compound  space group  system  method  result  measured
FeSr<sub>2</sub>Si<sub>2</sub>O<sub>7</sub>  P-42<sub>1</sub>m  -  PBE+U  magnetic moment per atom 0.00 μB per atom  -
PbTiO3  Pm-3m  on the lattice of PbHfO3  HSE06 hybrid DFT  theoretical VBM–CBM gap 2.83 eV  -
ordered Ta<sub>0.5</sub>Nb<sub>0.5</sub>P  Imm2  +0.5% biaxial strain in the (001) plane  r2SCAN meta-GGA  volume 15.9 Å3/atom  -
ZnCdSeTe  P3m1  -  DFT (PBEsol)  a-axis length 4.264 Å; unit-cell edge length c 7.132 Å; ρ 5.684 g/cm3; ⟨d<sub>NN</sub>⟩ 2.587 Å; shortest Zn nearest-neighbour distance 2.551 Å; distance from zinc to the furthest atom in its first coordination sphere 2.627 Å  -
chalcopyrite beryllium silicon nitride  I-42d  +1.6% uniaxial strain along [001], other dimensions held  mBJ  theoretical VBM–CBM gap 5.04 eV  -
LiNbO3-type ZnTiO3  R3c  -  DFT (PBEsol)  theoretical minimum direct energy gap 2.918 eV  ZnTiO3 (R-3): band gap 3.1 eV
K2AuCl3  P-3m1  -  SevenNet-l3i5 (machine-learned potential)  volume 27.8 Å3/atom  -
ReMoSe<sub>4</sub>  P-6m2  -  r²SCAN+rVV10  magnetic moment per atom 0.17 μB per atom  -